Simulation summary

[HSE06 hybrid DFT] Cu1 La2 Ni1 in No. 38: near-Fermi-level density of states (DOS, window half-width ≈ 0.2 eV) = 0.729 states/eV per atom, mean Fermi velocity ⟨vF⟩ = 4.168 10⁵ m/s
[HSE06 hybrid DFT] Hf5 Mn1 Rh4 in No. 123 (remark: doubtful): near-Fermi-level density of states (DOS, window half-width ≈ 0.2 eV) = 0.444 states/eV per atom
[r2SCAN+D3(BJ)] Se4 Te2 Ti3 in No. 187: near-Fermi-level density of states (DOS, window half-width ≈ 0.2 eV) = 0.507 states/eV per atom
[HSEsol] Au1 Pd3 Sn6 in No. 166: near-Fermi-level density of states (DOS, window half-width ≈ 0.2 eV) = 0.281 states/eV per atom
[HSE06 hybrid DFT] Ca1 Cu6 Ga2 in No. 123, constrained to the CaCu6Si2 lattice: near-Fermi-level density of states (DOS, window half-width ≈ 0.2 eV) = 0.292 states/eV per atom
[r2SCAN meta-GGA] Co2 Ge1 La1 Sb1 in No. 129, constrained to the LaAg2GeSb lattice (remark: doubtful): near-Fermi-level density of states (DOS, window half-width ≈ 0.2 eV) = 0.525 states/eV per atom, spin polarization near EF = -60.97 %
[DFT (PBEsol)] Mn1 Os1 Si2 in No. 4, at 3 GPa: near-Fermi-level density of states (DOS, window half-width ≈ 0.2 eV) = 0.617 states/eV per atom, spin polarization near EF = -35.07 %, largest single-site spin moment (m_max) = 0.772 Bohr magnetons
[SOGGA] BaYPdNiO5 in P4mm, at 7.5 GPa: near-Fermi-level density of states (DOS, window half-width ≈ 0.2 eV) = 0.254 states/eV per atom
[PBEsol+SOC] LaPd in Pnma, on the lattice of PuPd: near-Fermi-level density of states (DOS, window half-width ≈ 0.2 eV) = 0.744 states/eV per atom
[DFT (PBEsol)] Fe1 Mn1 Zn4 in No. 71, shear strain of +2.25% between the [100] and [001] directions: near-Fermi-level density of states (DOS, window half-width ≈ 0.2 eV) = 0.559 states/eV per atom, spin polarization near EF = -43.07 %, largest single-site spin moment (m_max) = 3.175 Bohr magnetons, energy relative to the unstrained structure = 1.324 meV/atom, shearing stress = 1.417 GPa
[WC] La4 Mg3 Sn1 in No. 166, constrained to the Mg3Y4Sn lattice: near-Fermi-level density of states (DOS, window half-width ≈ 0.2 eV) = 0.823 states/eV per atom
[AM05] TiNbNi2Zn2 in P-3m1: near-Fermi-level density of states (DOS, window half-width ≈ 0.2 eV) = 0.479 states/eV per atom
[HSE06 hybrid DFT] Ag2 In1 Sc3 in No. 123: near-Fermi-level density of states (DOS, window half-width ≈ 0.2 eV) = 0.486 states/eV per atom
[vdW-DF3-opt2] La2NiCuSi4 in Amm2: near-Fermi-level density of states (DOS, window half-width ≈ 0.2 eV) = 0.293 states/eV per atom
[BEEF-vdW] UFeS3 in Cmcm: near-Fermi-level density of states (DOS, window half-width ≈ 0.2 eV) = 1.038 states/eV per atom, spin polarization near EF = 94.16 %, largest single-site spin moment (m_max) = 1.959 Bohr magnetons
[AM05] TaAu3 in Pmmn: near-Fermi-level density of states (DOS, window half-width ≈ 0.2 eV) = 0.341 states/eV per atom
[DFT (PBEsol)] B1 Ca1 Pb2 Ru2 in No. 123: near-Fermi-level density of states (DOS, window half-width ≈ 0.2 eV) = 0.351 states/eV per atom, G_VRH = 46.88 GPa, Young's modulus E in the Hill approximation = 122.2 GPa, C11 = 253.1 GPa, C12 = 64.25 GPa, C13 = 57.31 GPa
[DFT (PBEsol)] Fe1 Si2 in No. 12: near-Fermi-level density of states (DOS, window half-width ≈ 0.2 eV) = 0.423 states/eV per atom, G_VRH = 120.8 GPa, Young's modulus E in the Hill approximation = 297.7 GPa, energy per atom referenced to the Cmce structure = 76.76 meV/atom, Poisson's ratio from the Hill-averaged bulk and shear moduli = 0.232, longitudinal sound velocity vl (polycrystalline) = 8.169 km s⁻¹ [measured: Fe1 Si2 (Cmce): Young's modulus 205 GPa]
[r2SCAN+rVV10] Ti2 W3 in No. 166: near-Fermi-level density of states (DOS, window half-width ≈ 0.2 eV) = 1.072 states/eV per atom
[DFT (PBEsol)] Fe6 Ge1 Mn1 in No. 187, uniaxial [11-20] strain of +1.2% (remark: doubtful: the cells may differ in a second way, such as a distortion that only some of them made, so their differences needn't come from the stated change): near-Fermi-level density of states (DOS, window half-width ≈ 0.2 eV) = 1.087 states/eV per atom
[rev-vdW-DF2] Nb1 Se1 Si1 in No. 129: near-Fermi-level density of states (DOS, window half-width ≈ 0.2 eV) = 0.455 states/eV per atom, G_VRH = 41.77 GPa, Young's modulus E in the Hill approximation = 103.1 GPa, C11 = 229.1 GPa, C12 = 60.61 GPa, C13 = 28.77 GPa
[BEEF-vdW] Al1 Ba3 Si1 Sn2 in No. 44, constrained to the Ba3GaAlSn2 lattice: near-Fermi-level density of states (DOS, window half-width ≈ 0.2 eV) = 0.524 states/eV per atom
[AM05] TiNi4Ga3 in I4/mmm: near-Fermi-level density of states (DOS, window half-width ≈ 0.2 eV) = 0.383 states/eV per atom
[r2SCAN meta-GGA] Cd3 Cr1 Te4 in No. 215: near-Fermi-level density of states (DOS, window half-width ≈ 0.2 eV) = 0.667 states/eV per atom, spin polarization near EF = 100 %, largest single-site spin moment (m_max) = 3.588 Bohr magnetons
[r2SCAN meta-GGA] Al2 Ir1 in No. 141: near-Fermi-level density of states (DOS, window half-width ≈ 0.2 eV) = 0.365 states/eV per atom
[HSE06 hybrid DFT] Re1 Te2 in No. 187: near-Fermi-level density of states (DOS, window half-width ≈ 0.2 eV) = 0.297 states/eV per atom
[r2SCAN meta-GGA] Mg3 Rh2 in No. 164, constrained to the Rh2In3 lattice: near-Fermi-level density of states (DOS, window half-width ≈ 0.2 eV) = 0.413 states/eV per atom
[vdW-DF-cx] Hg1 Ni2 Sc3 in No. 123: near-Fermi-level density of states (DOS, window half-width ≈ 0.2 eV) = 0.703 states/eV per atom
[HSE06 hybrid DFT] Au1 Fe2 Ta3 in No. 123, constrained to the Zr3Fe2Au lattice (remark: doubtful: the cell isn't fully relaxed): near-Fermi-level density of states (DOS, window half-width ≈ 0.2 eV) = 0.683 states/eV per atom, spin polarization near EF = -6.32 %, largest single-site spin moment (m_max) = 2.929 Bohr magnetons
[DFT-LDA] Cd1 Sb2 in No. 164: near-Fermi-level density of states (DOS, window half-width ≈ 0.2 eV) = 0.419 states/eV per atom, mean Fermi velocity ⟨vF⟩ = 8.368 10⁵ m/s
[r2SCAN meta-GGA] Sr4Zn in I4/mmm, +2.4% biaxial strain in the (100) plane, other dimensions held: near-Fermi-level density of states (DOS, window half-width ≈ 0.2 eV) = 1.046 states/eV per atom, energy relative to the unstrained structure = 7.092 meV/atom, mean biaxial stress (tension positive) = 0.956 GPa
[r2SCAN meta-GGA] Mn3Pd4 in C2/m (remark: not the ground state): near-Fermi-level density of states (DOS, window half-width ≈ 0.2 eV) = 0.363 states/eV per atom, spin polarization near EF = -26.87 %, G_VRH = 44.50 GPa, Young's modulus E in the Hill approximation = 120.2 GPa, largest single-site spin moment (m_max) = 4.195 Bohr magnetons, Poisson's ratio from the Hill-averaged bulk and shear moduli = 0.350